PBEsol run on Cu2Ge3 in P63/mmc finished: bulk elastic modulus = 102 GPa
PBEsol run on Gd₄PtHg₂Ga in Pmmm (remark: without LO-TO splitting) finished: ω_max(Γ) = 146 1/cm
MACE-MPA-0 (machine-learned potential) run on Ta₄Co in Ibam finished: minimum optical phonon frequency ω_min at the Γ point (imaginary modes negative) = -37.53 1/cm
r²SCAN+D3(BJ) run on WCl₃Br in C2/m, pressure: 0.5 GPa finished: computed bandgap energy = 0.33 eV
r²SCAN+rVV10 run on CsCl-type LaSb in Pm-3m finished: mean density of states in a window of roughly ±0.2 eV centred on EF = 0.523 states/eV per atom, mean Fermi velocity ⟨vF⟩ = 3.578 10⁵ m/s
PBEsol run on FeCo₂Ga₃ in P4/mmm finished: net magnetization = 0.03 μB per atom
HSE06 run on SiO2 in P21 finished: computed bandgap energy = 7.38 eV [observed: SiO2 (phase not stated): band gap 9.0 eV (indirect)]
r2SCAN run on B20 iron monosilicide, uniaxial [110] strain of +1.5% finished: volume per atom = 10.8 Å3/atom
LDA run on SnTiBr₆ in C2/m finished: ΔHf = -1.31 eV atom⁻¹
WC run on ZrIr₂Au in P4/mmm, uniaxial [001] strain of +2% finished: mean density of states in a window of roughly ±0.2 eV centred on EF = 0.777 states/eV per atom, mean Fermi velocity ⟨vF⟩ = 3.343 10⁵ m/s
optPBE-vdW run on FeCo₂Ni₉ in P4/mmm, pressure: 2 GPa finished: volume per atom = 10.9 Å3/atom
optB88-vdW run on BaIrSnO₆ in P312 finished: mean density of states in a window of roughly ±0.2 eV centred on EF = 0.578 states/eV per atom, spin polarisation in the vicinity of the Fermi level = 32.53 %, largest on-site spin moment = 1.014 μ_B
HSE06 run on GaAl₄N₅ in Imm2, in the InAl₄N₅ lattice finished: computed direct gap Eg,dir = 4.280 eV
PBEsol run on SiGe₄C₃ in I4̄2m, +1.5% (100) biaxial strain finished: E_strain = 5.114 meV/atom, mean in-plane stress (negative in compression) = 3.906 GPa
PBE0 run on AgLiCdSiSe4 in I-4 finished: volume per atom = 24.8 Å3/atom
r2SCAN run on USSe in Pnma, uniaxially strained by +1.5% along [100], zero transverse strain finished: computed bandgap energy = 0.00 eV